First-principles data

compound; symmetry; system; functional; remark; energy of formation [eV]
Ti₂Mo₄Si₅; C2/c; neutral Mo-site vacancy (8-fold site), pure-element reservoirs, 44-atom supercell; r²SCAN+SOC; -; 0.82
Ti₃HfCN₃; Amm2; neutral C self-interstitial, pure-element reservoirs, 32-atom supercell; WC; doubtful: it includes the strain energy of another functional's geometry; 5.12
AcHgO₆I; P312; neutral F interstitial, pure-element reservoirs, 27-atom supercell; PBEsol; -; -0.65
Sc3SnN2; P63/mmc; neutral Sc-on-Sn antisite, 36-atom cell, from the pure elements; PBEsol; -; 1.92
Pb₄F₇I; Cmcm; neutral Pb-site vacancy (11-fold site), pure-element reservoirs, 24-atom supercell; MACE-MPA-0 (machine-learned potential); doubtful: the cell's symmetry or starting geometry may have kept it from a lower structure; 4.92
Ti2CrRh; P4/mmm; neutral Cr vacancy, 32-atom cell, from the pure elements; HSE06; doubtful: it includes the strain energy of another functional's geometry; 1.08
CaNi₈; I4/mmm; neutral H interstitial, pure-element reservoirs, 27-atom supercell; r²SCAN+rVV10; doubtful: it includes the strain energy of another functional's geometry; -0.20
Zr₈Ga₄CN₃; P3̄m1; neutral N-site vacancy (site 2 of 2), pure-element reservoirs, 48-atom supercell; r²SCAN; -; 4.73